First-principles data

According to HSE06, AuZn [P$\bar{6}$m2] (cell parameters taken from AuAl) has a calculated band gap E$_{g}$ of 0.00 eV. Experimentally, unstrained AuZn (CsCl type, Pm-3m) has a band gap of 0 eV (a metal, no gap).
According to HSE06, BaSr$_{2}$Te$_{3}$ [P$\bar{3}$m1] has a calculated band gap E$_{g}$ of 2.39 eV.
According to PBEsol, Mg$_{2}$ZnGa$_{5}$ [Cmmm] (remark: without LO-TO splitting) has a top zone-centre optical mode of 246 cm-1.
At the r2SCAN level, Y2ZrP3 [Fmmm] shows a lattice parameter along the a axis of 5.540 Å, a cell length b of 5.541 Å, a lattice parameter c of 16.57 Å, a density of 4.725 g/cm^3, a mean NN distance of 2.719 Å and a mean Zr–neighbor distance (6 nearest neighbors) of 2.740 Å.
At the r2SCAN level, RhPdZnAl [P4mm] shows a product of resistivity and electron mean free path along the c direction of 20.50 10⁻¹⁶ Ω m².
At the PBEsol level, Ta$_{2}$RuRh [Fm$\bar{3}$m] (remark: without LO-TO splitting) shows a top zone-centre optical mode of 137 cm-1.
At the HSE06 level, CoNi2Cu3Sn6 [R-3] shows a density of states within about 0.4 eV of the Fermi energy of 0.373 states/eV per atom and a Γ-point frequency of the computational cell's topmost phonon branch of 238.2 cm-1.
At the PBEsol level, HfWRuC [P$\bar{6}$m2] shows a formation energy of -0.29 eV atom⁻¹.
At the r2SCAN level, Y2Ni2Te [P-6m2] (+2% biaxial strain in the (0001) plane, other dimensions held) shows a density of states within about 0.2 eV of the Fermi energy of 1.069 states/eV per atom, an E$_{strained}$ − E$_{unstrained}$ of 9.427 meV atom⁻¹ and an average of the two in-plane principal stresses (tension taken as positive) of 3.339 GPa.
According to MS0, La$_{2}$RhNiB$_{2}$N$_{2}$ [P$\bar{4}$m2] has a cell volume per atom of 13.3 Å^3/atom.
At the optPBE-vdW level, LaAgN [P4/nmm] shows a density of states within about 0.2 eV of the Fermi energy of 0.193 states/eV per atom, a shear modulus (VRH average) of 47.48 GPa, a modulus of elasticity (Hill average) of 120.5 GPa, an elastic stiffness constant C$_{11}$ of 163.2 GPa, an elastic stiffness constant C$_{12}$ of 70.54 GPa and an elastic stiffness constant C$_{13}$ of 48.03 GPa.
At the PBEsol level, InGa3PSb3 [Pmm2] (remark: without LO-TO splitting) shows a top zone-centre optical mode of 302 cm-1.